Computed values

## FeOCl-type HfNCl
PBE+D3(BJ) results
a: 3.487 angstrom
b: 4.143 angstrom
c-axis lattice parameter: 8.002 angstrom
density: 6.549 g/cm3
⟨dNN⟩: 2.285 angstrom
mean interlayer d-spacing: 8.002 angstrom

## Mn2Co3Ni3 (P-4m2), Cu substituting for Ni (next to 4 Co, 4 Mn and 4 Ni), 16.7% Cu
PBE results
a: 3.591 angstrom
c-axis lattice parameter: 6.975 angstrom
mean dopant–neighbour distance over the 12 closest atoms: 2.529 angstrom
volume change per atom: 1.412 %

## SnSb₂Te₄, point defect In_Sn in a sheet, 1 out of 4
PBEsol results
a: 4.290 angstrom
separation of the outermost nuclei along the surface normal: 10.98 angstrom
mean dopant–neighbour distance over the 6 closest atoms: 3.079 angstrom
relative change in area per atom: 0.042 %

## Nb3MoN4 (Pmm2)
PBEsol results
a: 2.919 angstrom
b: 5.677 angstrom
c-axis lattice parameter: 5.044 angstrom

## alpha-MoSi2 (I4/mmm), Ta substituting for Mo, 11.1% Ta
PBE results
a: 3.227 angstrom
c-axis lattice parameter: 7.920 angstrom
mean dopant–neighbour distance over the 10 closest atoms: 2.650 angstrom
volume change per atom: 0.956 %

## β-Sn (I4₁/amd)
PBEsol results
a: 5.821 angstrom
c-axis lattice parameter: 3.176 angstrom
density: 7.327 g/cm3
⟨dNN⟩: 3.017 angstrom
shortest interatomic distance: 3.017 angstrom
observed: a = 5.83, c = 3.182 Å (β-Sn, polycrystal, matrix phase in melt-spun Sn-3.5Ag alloy, X-ray diffraction), density = 7.3 g/cm³ (white tin (β, body-centred tetragonal))

## Cu₂O (Pn-3m), point defect Ni_Cu, 1 out of 16
PBEsol results
a: 4.209 angstrom
mean dopant–neighbour distance over the 2 closest atoms: 1.819 angstrom
volume change per atom: -1.101 %

## Ti3C2Ge (P63/mmc), Sb substituting for Ge, 1 in 8
r²SCAN results
a: 3.097 angstrom
c-axis lattice parameter: 17.91 angstrom
mean dopant–neighbour distance over the 12 closest atoms: 2.956 angstrom
volume change per atom: 1.014 %

## Al5P4As (I-4m2), Sb substituting for P (site 1 of 2), 1 in 12
PBEsol results
a: 3.932 angstrom
c-axis lattice parameter: 27.79 angstrom
mean dopant–neighbour distance over the 4 closest atoms: 2.591 angstrom
volume change per atom: 2.342 %

## GeSi2C2Sn (I-4m2), Bi substituting for Sn, 1 in 5
PBE results
a: 3.547 angstrom
c-axis lattice parameter: 15.30 angstrom
mean dopant–neighbour distance over the 4 closest atoms: 2.300 angstrom
volume change per atom: 1.462 %

## TeSO6 (R-3), V substituting for Te, 1 in 4
PBEsol results
a: 4.638 angstrom
c-axis lattice parameter: 12.19 angstrom
mean dopant–neighbour distance over the 6 closest atoms: 1.894 angstrom
volume change per atom: -0.651 %

## RuNiGe₂ (P2₁)
PBE results
a: 4.753 angstrom
b: 4.827 angstrom
c-axis lattice parameter: 4.808 angstrom
density: 9.184 g/cm3
⟨dNN⟩: 2.445 angstrom
cell angle beta (conventional cell): 90.13 °

## HfTaNbC3 (P3m1)
PBE results
a: 3.209 angstrom
c-axis lattice parameter: 7.845 angstrom

## HfZr₃CN₃ (P3m1), point defect P_C, 1 out of 4
r²SCAN results
a: 3.222 angstrom
c-axis lattice parameter: 11.13 angstrom
mean dopant–neighbour distance over the 6 closest atoms: 2.449 angstrom
volume change per atom: 2.621 %

## ordered Ge₀.₄Si₀.₆ (R3m), point defect As_Si (site 5 of 6), 1 out of 24
PBE results
a: 3.961 angstrom
c-axis lattice parameter: 48.23 angstrom
mean dopant–neighbour distance over the 4 closest atoms: 2.520 angstrom
volume change per atom: 0.348 %

## A15 Ti3Ir (Pm-3n), Fe substituting for Ir, 1 in 8
PBE results
a: 5.002 angstrom
mean dopant–neighbour distance over the 12 closest atoms: 2.770 angstrom
volume change per atom: -0.578 %